Computed values

According to the study of a defect in HSE06 (in r²SCAN+rVV10's lattice), the point defect Ce_Sc in rhombohedral ScBi3S6 (R-3) has a defect's donor level by HSE06, below the conduction-band bottom of 1.75 eV, a defect's acceptor level by HSE06, above the valence-band top of 2.34 eV and a defect's deepest level by HSE06, from the nearer band edge of 0.64 eV.
At the r2SCAN level, eta-Co2Mo4C shows a volume of 13 Å³ per atom.
At the DD-RSH-CAM with spin-orbit coupling level, triclinic MoLiS2 (P-1) shows a theoretical band gap of 1.6 eV.
At the r2SCAN level, monoclinic Zr2LuN3 (C2/m) shows a formation energy of -2.0 eV per atom.
At the r²SCAN+rVV10 level, tetragonal GaInZnTe4(100) surface (I-4) (remark: about 0.3 eV less on a face of like energy) shows a semilocal ionisation energy of 5.68 eV and a semilocal electron affinity of 4.32 eV.
At the r²SCAN+rVV10 level, tetragonal ZnCuAgGeSe4 (I-4) shows a volume of 23 Å³ per atom.
According to r²SCAN+rVV10, the (130) surface of Zr3S (P42/n) has a surface energy of 1.8 J/m².
At the PBE0 level, orthorhombic InMg16Sr7O24 (Fmm2) shows a theoretical band gap of 1.7 eV.
According to r²SCAN+rVV10, tetragonal CdLi2SiTe4 (I-42m) has a volume of 30 Å³ per atom.
At the r2SCAN level, monoclinic Mo2Hg2O7(012) surface (P2/c) shows a surface energy of 0.3 J/m².
At the r2SCAN level, rhombohedral NbZr3C4(01-18) surface (R-3m) (remark: on (01−18), O next to Zr, H to C and Zr) shows a barrier to splitting adsorbed H2O in r2SCAN of 0.30 eV and a transition-state energy for splitting H2O in r2SCAN of -0.402 eV.
At the r²SCAN+rVV10 level, tetragonal GaZn2Nb (P4/mmm) shows a volume of 15 Å³ per atom.